First-principles data

r2SCAN molecular dynamics run on HfO2, primary knock-on oxygen atom, monoclinic baddeleyite structure, axes a < b < c, β = 99°, bonded to 4 Hf, 192-atom cell at 0 K, kicked along [1 0.07 0.37], 61° from pointing at a bonded neighbour, on a line that passes 0.9 Å from the O atom 2.8 Å ahead (remark: not checked against measurements) finished: total formation energy of the relaxed defects left by a recoil of 27.1 eV = 5.12 eV, total formation energy of the relaxed defects left by a recoil of 29.7 eV = 4.95 eV
r²SCAN run on Si3N4, primary knock-on nitrogen atom, β-Si3N4 type, PKA site: off 3-fold axes, CN = 3 (Si), cell: 182 atoms, 0 K, recoil angle to a neighbor→PKA bond vector ≈ 3°, to a PKA→neighbor bond vector = 54°, to c = 93°, impact parameter b = 0.2 Å for N at 4.2 Å along the recoil direction, E_PKA = 20.6 eV, one trajectory (remark: not checked against measurements) finished: stored defect energy after relaxation = 10.34 eV
HSE06 on r2SCAN geometries run on MgO (space group Fm-3m), primary knock-on magnesium atom, one 39.1 eV recoil event along [-0.03 0.87 1] in a 184-atom cell at 0 K, 6-fold coordinated by O, launched 41° from the vector to a bonded neighbour, initial line of flight passing 0.2 Å from the Mg atom 3.0 Å ahead (remark: not checked against measurements; may depend on the cell's size, as an interstitial ended nearer an image of its vacancy) finished: stored defect energy after relaxation = 9.70 eV
PBEsol on r2SCAN geometries run on AlN (space group P6_3mc), primary knock-on nitrogen atom, wurtzite-type, 192-atom supercell at 0 K, one trajectory with recoil energy 22.6 eV, recoil atom 4-fold coordinated by Al, moving away from one bonding partner ~3° off their bond axis, 68° from head-on with a bonding partner, polar angle 106° from c, N atom 4.1 Å along the launch line and 1.4 Å off it (remark: not checked against measurements) finished: stored defect energy after relaxation = 8.95 eV
r2SCAN molecular dynamics run on Ge (space group Fd-3m), primary knock-on germanium atom, [-1 -0.48 0.9] recoil in a 144-atom cell at 0 K, 4-fold Ge coordination, launched 16° from the vector to a bonded neighbour, initial line of flight passing 0.7 Å from the Ge atom 2.4 Å ahead (remark: not checked against measurements) finished: total formation energy of the relaxed defects left by a recoil of 13.1 eV = 6.19 eV, total formation energy of the relaxed defects left by a recoil of 14.3 eV = 6.00 eV
r²SCAN run on SiGe (space group F-43m), primary knock-on silicon atom, one 11.9 eV recoil event along [0.27 -0.77 1] in a 144-atom cell at 0 K, 4-fold coordinated by Ge, launched 48° from the vector to a bonded neighbour, initial line of flight passing 1.0 Å from the Si atom 3.8 Å ahead (remark: not checked against measurements) finished: stored defect energy after relaxation = 7.02 eV
r2SCAN molecular dynamics run on Al2O3, primary knock-on aluminum atom, corundum-type, 6-fold O coordination, 190-atom cell, T = 0 K, launched along [1 -0.1 -0.9 0.02] at 42° to the vector to a bonded neighbor, aimed to pass 0.5 Å from the Al atom 2.8 Å ahead (remark: not checked against measurements) finished: total formation energy of the relaxed defects left by a recoil of 88.7 eV = 7.36 eV
RPBE on r2SCAN geometries run on SiO2, primary knock-on silicon atom, α-quartz type, PKA coordinated by 4 O, 180-atom supercell, 0 K, recoil direction [-0.76 1 -0.24 0.7], 9° from the direction to a bonded neighbor, impact parameter 0.2 Å with the O atom 1.6 Å ahead, PKA energy 29.7 eV, single trajectory (remark: not checked against measurements) finished: stored defect energy after relaxation = 8.96 eV